Simulation summary

According to HSE06, Ca₄GeS₅ (I4/mmm) has a calculated band gap of 1.57 eV. At the HSE06 level, AlLiCl₄ (Pc) shows a calculated band gap of 7.11 eV.